DFT results

r2SCAN+rVV10 run on clean rutile-TiO2(110) slab, surface Ti atom (bonded to 5 O, and to Cl of the adsorbate; 1.0 Å below the adsorbate-free surface's top heavy atom) beside reacted SiMe3Cl (split into C3H9Si (on O) and Cl (on Ti)), θ = 0.87 nm⁻² (remark: other products may be lower) finished: shortest Ti–O bond = 1.94 Å, distance from Ti to its farthest bonded O neighbor = 2.24 Å, distance from surface Ti to the bonded Cl atom of the adsorbate = 2.24 Å